Calculated properties

Calculations on Mg on Si's site in 3C-SiC in F-43m (3C polytype, charge -1, spin 1/2, about C3v symmetry, nucleus: C with 3 Si at 1.82 to 1.83 Å and 1 Mg at 2.06 Å, 3.44 Å from the atom with the most spin, mean of 3 alike) with r2SCAN on HSE06 geometries (remark: in a test radical the isotropic part was over 25% off the all-electron value) yield an A_iso(¹³C) of 6.30 MHz and an anisotropic ¹³C HFC A_aniso (A∥ = A_iso + 2A_aniso) of 4.51 MHz.